First-principles data

Compound	Space group	System	Theory	Remark	Result
SnSTe	P6_3mc	under uniaxial strain of +2% in the [1-100] direction	LDA	doubtful: it relaxed to a cell whose proportions differ from the given one's by over 8%	frequency of the lowest Γ-point optical mode (negative values denote imaginary frequencies) 32.35 cm^-1
chromium disilicide	P6_422	-	r2SCAN	-	frequency of the lowest Γ-point optical mode (negative values denote imaginary frequencies) 209.4 cm^-1
A15 RhNb3	-	under uniaxial strain of +1% in the [110] direction	PET-OMat-S (machine-learned potential)	-	frequency of the lowest Γ-point optical mode (negative values denote imaginary frequencies) 115.9 cm^-1
InTlNa2F6	R3	shear strain of +4.5% between the [0001] and [11-20] directions	PBEsol	-	frequency of the lowest Γ-point optical mode (negative values denote imaginary frequencies) 49.66 cm^-1; ε_∞ (isotropic average) 2.483; polarization-averaged long-wavelength refractive index 1.576
Cd6HfO8	Fm-3m	on the lattice of Ca6HfO8	r2SCAN	-	frequency of the lowest Γ-point optical mode (negative values denote imaginary frequencies) 49.88 cm^-1; optical birefringence (extraordinary minus ordinary) 0.000
Li2Nb2Se3S	P3m1	-	r2SCAN	-	frequency of the lowest Γ-point optical mode (negative values denote imaginary frequencies) 48.02 cm^-1
Mg3CdS4	P-43m	-0.75% uniaxial strain along [001]	r2SCAN	-	frequency of the lowest Γ-point optical mode (negative values denote imaginary frequencies) 82.52 cm^-1; mean κ_lat (T = 300 K) 12.43 W m⁻¹ K⁻¹; in-plane (⊥ c) lattice thermal conductivity at 300 K 12.44 W m⁻¹ K⁻¹; lattice thermal conductivity κ_L along c at 300 K 12.43 W m⁻¹ K⁻¹; average κ_L at 300 K (isotopically pure) 12.87 W m⁻¹ K⁻¹
MgCaRb2Sb2	P-4m2	-	PET-OMat-S (machine-learned potential)	-	frequency of the lowest Γ-point optical mode (negative values denote imaginary frequencies) 58.26 cm^-1
CaSrNCl	R-3m	-	r2SCAN	-	frequency of the lowest Γ-point optical mode (negative values denote imaginary frequencies) 54.56 cm^-1; ε_∞ (isotropic average) 4.312; polarization-averaged long-wavelength refractive index 2.077; optical birefringence (extraordinary minus ordinary) -0.090
Zn2Mg4S3Se3	P3m1	at the lattice parameters of Cd4Zn2S3Se3	MACE-MPA-0 (machine-learned potential)	-	frequency of the lowest Γ-point optical mode (negative values denote imaginary frequencies) 32.40 cm^-1
Si2CN4	Aea2	(001) in-plane biaxial strain of -1%	PBEsol	-	frequency of the lowest Γ-point optical mode (negative values denote imaginary frequencies) 71.65 cm^-1; ε_∞ (isotropic average) 3.566; polarization-averaged long-wavelength refractive index 1.888
HfZnCu2S2Te2	Fmm2	under 4 GPa	r2SCAN	-	frequency of the lowest Γ-point optical mode (negative values denote imaginary frequencies) -27.54 cm^-1